DFT results

* hexagonal lanthanum oxide [P-3m1], Al_La-Zr_La pair, charge 0, spin 1/2, about Cs symmetry, nucleus: Zr with 5 O at 2.05 to 2.34 Å and 1 Al at 3.12 Å, part of the defect and with the most spin: PBEsol on HSE06 geometries (remark: this charge is never the stable one) net spin on the atom (in its Voronoi cell) 0.389 electrons
* 4H-silicon carbide, defect pair of Ge substituting for Si and vanadium substituting for Si, 4H polytype, charge 0, spin 1/2, on the hexagonal site of Si and the quasi-cubic site of Si, about Cs symmetry, nucleus: Si with 4 C at 1.87 to 1.89 Å, 3.05 Å from the atom with the most spin, mean of 2 alike: HSE06 net spin on the atom (in its Voronoi cell) 0.007 electrons, net s spin on the atom (in its PAW sphere) 0.003 electrons, net p spin on the atom (in its PAW sphere) 0.004 electrons